First-principles data

* orthorhombic tin monoxide [Pca2₁]: DFT (LDA) max. Γ phonon freq. (computed cell) 512.0 cm⁻¹
* VAu5 [P2/m], +1.5% biaxial strain in the (001) plane: SevenNet-l3i5 (machine-learned potential) max. Γ phonon freq. (computed cell) 169.4 cm⁻¹, E(ε) − E(0) 1.774 meV atom⁻¹, mean in-plane normal stress in the tension-positive convention 1.021 GPa
* monoclinic Zn₃STeSe [Cc]: DFT (PBEsol) max. Γ phonon freq. (computed cell) 298.9 cm⁻¹, ΔH_mix relative to Zn₃SSe₂ (Cc) and Zn₃STe₂ (Cc) 7.771 meV atom⁻¹, orientationally averaged effective hole mass (harmonic average) 0.262 m_e
* Cs2CoCl4F2 [I4/mmm]: PET-OMat-S (machine-learned potential) max. Γ phonon freq. (computed cell) 544.5 cm⁻¹
* tetragonal AgSc₂BiSe₂ [I4̄m2]: DFT (PBEsol) max. Γ phonon freq. (computed cell) 273.3 cm⁻¹
* monoclinic BaZrSiO₅ [C2/c]: MACE-MPA-0 (machine-learned potential) max. Γ phonon freq. (computed cell) 889.6 cm⁻¹
* orthorhombic Hf₂Zr₄TiVN₄ [Imm2]: MACE-MPA-0 (machine-learned potential) max. Γ phonon freq. (computed cell) 489.0 cm⁻¹
* β-HfNBr [R-3m]: r2SCAN+D3(BJ) max. Γ phonon freq. (computed cell) 716.2 cm⁻¹
* orthorhombic Cr₂W [Fmmm]: SevenNet-0 (machine-learned potential) max. Γ phonon freq. (computed cell) 234.4 cm⁻¹
* Cu2ZnIn2Se3S2 [Cm]: DFT (r2SCAN) max. Γ phonon freq. (computed cell) 333.1 cm⁻¹, ΔH_mix relative to Cu₂ZnIn₂S₅ (Cm) and Cu₂ZnIn₂Se₅ (Cm) 1.659 meV atom⁻¹
* orthorhombic Hf₃In [Fmmm]: DFT (r2SCAN) max. Γ phonon freq. (computed cell) 163.9 cm⁻¹
* orthorhombic Cd₂HgZnSTe₃ [Amm2]: DFT (LDA) max. Γ phonon freq. (computed cell) 246.1 cm⁻¹, ΔH_mix relative to Cd₃ZnSTe₃ (Amm2) and Hg₃ZnSTe₃ (Amm2) -4.364 meV atom⁻¹
* rhombohedral LiAuF₂ [R3̄m]: DFT (PBEsol) max. Γ phonon freq. (computed cell) 487.3 cm⁻¹
* Ca2Au2Ag2SiGe3 [C2]: PET-MAD-S 1.6 (machine-learned potential) max. Γ phonon freq. (computed cell) 359.4 cm⁻¹, ΔH_mix relative to CaAuAgGe₂ (I4̄m2) and CaAuAgSi₂ (I4̄m2) 0.011 meV atom⁻¹
* rock salt-derived Mg₂NbN₃ [C2/m]: DFT (r2SCAN) max. Γ phonon freq. (computed cell) 705.7 cm⁻¹
* orthorhombic Ca₂SnSe₃ [Immm]: DFT (PBEsol) max. Γ phonon freq. (computed cell) 219.2 cm⁻¹